## NdNi2Ge2 (I4/mmm)
r2SCAN meta-GGA results
unscreened free-electron (Drude) plasma energy: 4.81 eV
unscreened plasma energy (minimum over polarisation directions): 4.38 eV
lowest volume plasmon energy Ep: 15.72 eV
solar absorptivity of the opaque material: 47 %
fraction of daylight transmitted by a 10-nm-thick film: 40 %
hyperbolic window width: 0.00 eV

## NaFeBr4 (Pnma)
r2SCAN+U+rVV10 results
largest sphere-integrated spin magnetisation: 3.88 Bohr magnetons
energy difference E_non-AM − EAM between the most stable non-altermagnetic and altermagnetic orders: -7.2 meV per magnetic atom

## CoO2 (C2/m)
r2SCAN+U+rVV10 shifted to the HSE06 gap results
calculated blueshift of the absorption onset from the bandgap: 0.66 eV
direct-transition absorption onset at α = 10 × 10⁴ cm⁻¹: 2.89 eV
direct absorption coefficient at 589 nm: 0.00 per μm
ideal PCE at 0.5 μm absorber thickness (direct transitions only): 4.9 %

## CaMg2Zn (P4/nmm)
r2SCAN meta-GGA results
nearest-neighbour bond length d(Mg–Zn): 2.85 Å
nearest-neighbour bond length d(Ca–Zn): 3.09 Å

## Cu2Cr3TaS8 (R-3m)
r2SCAN meta-GGA results
size of the spin moment per chromium atom with spin-orbit interaction included: 2.74 Bohr magnetons

## Sn(SCN)F (Pnma)
r2SCAN+rVV10 results
density of states effective mass for electrons: 3.3 m0
conduction band effective density of states Nc at room temperature: 1.5e+20 per cm³
gap to the next-higher conduction band: 0.00 eV
hole effective mass: 1.2 m0
density-of-states mass md* for holes: 1.9 m0
effective density of states at the valence band edge at room temperature: 6.4e+19 per cm³

## CaRhBi (Pnma)
r2SCAN meta-GGA results
density of states at the Fermi level: 0.51 per eV per atom

## Ba2Pt3CuZn4 (P-4m2)
r2SCAN meta-GGA results
nearest-neighbour bond length d(Cu–Zn): 2.55 Å
nearest-neighbour bond length d(Pt–Zn): 2.55 Å
nearest-neighbour bond length d(Ba–Pt): 3.38 Å